Computed values

CuGa₂Si₂ (P6₃/mmc) was studied in r2SCAN, where its ΔE_f equals 0.16 eV per atom.
CoSnNbO₆ (P321) was studied in r²SCAN+U+rVV10, where its net magnetic moment μ equals 0.00 μ_B/atom.
Co2NiCu3As3 (P4/nmm) was studied in r²SCAN+rVV10 (remark: the magnetic order is undecided), where its net magnetic moment μ equals 0.03 μ_B/atom.
Within r²SCAN+rVV10, Sb(SO₄)F₃ (P2₁2₁2₁) is found to have a ΔE_f of -1.80 eV per atom.
Within r2SCAN, LiBe2AlO4 (I-4) is found to have a B_0 of 173 GPa.
InAlBi₂ (P3) was studied in r²SCAN+rVV10, where its ρ_calc equals 7.25 g/cc, its decomposition energy ΔE_d (compound minus competing phases) equals 39 meV atom⁻¹, its cohesive energy per atom equals 2.85 eV per atom and its DOS(E_F) equals 0.20 per eV per atom.
CsCN (R3m) was studied in diffusion Monte Carlo on cohesion (with LDA's fixed nodes, against r²SCAN), where its ΔE_coh (DMC − DFT) equals 0.09 eV per atom.
The (112) face of scheelite-type YVO₄ was studied in r2SCAN, where its γ_surf equals 1.03 J m-2.
Within r²SCAN's bands and phonons, by Fröhlich's formula, AgAlTe2 (I-42d) is found to have a Fröhlich polaron coupling constant for the carrier type with stronger coupling, using phonons from r2SCAN of 0.4.
V₃MnB₈ (P6/mmm) (double counting: fixed, bands: r2scan, kelvin: 600) was studied in r²SCAN+DMFT at 600 K with a fixed double counting, where its proportion of states on the magnetic ions at the poorer edge of the DMFT band gap, defined as 0 if the gap is absent or set by a broad band equals 0.00 %.
Within r2SCAN, ZnTa2O5 (I41/amd) is found to have a net magnetic moment μ of 0.00 μ_B/atom.
Within r2SCAN, Mg₃RuO₅ (C2/m) is found to have a ρ_calc of 4.59 g/cc, a decomposition energy ΔE_d (compound minus competing phases) of 99 meV atom⁻¹ and a cohesive energy per atom of 5.13 eV per atom.
Within HSE06, BeSi₂O₅ (Pmmn) is found to have a computed band gap of 7.61 eV.
Within r2SCAN, Ga₂O₃ (I4/m) is found to have a r2SCAN-calculated ε_inf of 3.05. As measured, Ga2O3 (C2/m) has an electronic permittivity of 3.7 (square of refractive index).
NaNiO2 (Pna21) was studied in HSE06, where its mean altermagnetic spin-splitting energy calculated with the HSE06 hybrid functional equals 0.024 eV.
Within r²SCAN+rVV10, Mg₃Al₂Sb₂ (R-3m) is found to have a ΔE_f of -0.22 eV per atom.
Within r2SCAN, Rb6Ba4Ni5Ir5O30 (R-3m) is found to have a ρ_calc of 6.70 g/cc, a decomposition energy ΔE_d (compound minus competing phases) of 42 meV atom⁻¹, a cohesive energy per atom of 4.59 eV per atom and a DOS(E_F) of 0.28 per eV per atom.
Within r²SCAN+rVV10, Co₂PdBi (P4/nmm) (remark: the magnetic order is undecided) is found to have a net magnetic moment μ of 0.00 μ_B/atom.
Within PBEsol, the (001) face of Ca₂CuNiN₂ (P4₂/mnm) is found to have a γ_surf of 1.37 J m-2.
Ba₃Ni₃As₄ (C2) was studied in r2SCAN, where its computed band gap equals 0.00 eV.
Within HSE06, Mg₄ScPS₄ (I4/m) is found to have a computed lowest direct bandgap of 2.76 eV.
Within PBEsol, Co3Ga2 (R-3m) is found to have a largest local moment of 1.27 μB, a μ_0M of 0.66 T, a spin polarization ratio at the Fermi energy (absolute value) of 54 % and a magnetic energy difference ΔE = E_other − E_FM (lowest-energy other order) of 38 meV per magnetic atom.
FeP₃N₆ (Pna2₁) was studied in r²SCAN+rVV10, where its mean atomic volume equals 11.0 Å³/atom.
Within r2SCAN, AgGeF3 (Cmc21) is found to have a net magnetic moment μ of 0.00 μ_B/atom.